Simulation summary

At the r2SCANh level, Cd3RuSe16Zn12 (I-42m, No. 121) shows a volumetric mass density of 5.41 g/cm3 and an energy above the lowest-energy combination of other phases of 80 meV/atom. At the DFT (r2SCAN) level, AlGeRe (I4mm, No. 107) shows a volumetric mass density of 11.12 g/cm3, an energy above the lowest-energy combination of other phases of -23 meV/atom and a cohesive energy E_c of 5.27 eV per atom. At the DFT (r2SCAN) level, N3ScZr2 (Immm, No. 71) shows a volumetric mass density of 6.31 g/cm3, an energy above the lowest-energy combination of other phases of 2 meV/atom, a cohesive energy E_c of 7.01 eV per atom and a density of states at the Fermi level of 0.26 per eV per atom. At the DFT (r2SCAN) level, Ir3Si (Cmcm) shows a volumetric mass density of 17.91 g/cm3, an energy above the lowest-energy combination of other phases of 220 meV/atom, a cohesive energy E_c of 6.71 eV per atom and a density of states at the Fermi level of 0.78 per eV per atom. As measured, Ir3Si (I4/mcm) has a density of 18.511 g/cm³ (X-ray). According to r2SCAN+rVV10, Bi2Cs3Tl (Ibam, No. 72) has a volumetric mass density of 5.76 g/cm3, an energy above the lowest-energy combination of other phases of 36 meV/atom and a cohesive energy E_c of 2.08 eV per atom. At the r2SCAN+D4 level, NbS3 (P21/m) shows a volumetric mass density of 4.08 g/cm3, an energy above the lowest-energy combination of other phases of 52 meV/atom and a density of states at the Fermi level of 0.20 per eV per atom. Experimentally, NbS3 (distorted ZrSe3 type, P-1) has a density of 4.143 g/cm³. At the DFT (r2SCAN) level, CaIn4Rh (Pmma, No. 51) shows a volumetric mass density of 7.24 g/cm3, an energy above the lowest-energy combination of other phases of -6 meV/atom, a cohesive energy E_c of 3.38 eV per atom and a density of states at the Fermi level of 0.21 per eV per atom. At the DFT (r2SCAN) level, Mg17GaAl11H (P1) (no spin) shows a volumetric mass density of 2.27 g/cm3, a cohesive energy E_c of 2.47 eV per atom and a density of states at the Fermi level of 0.317 per eV per atom.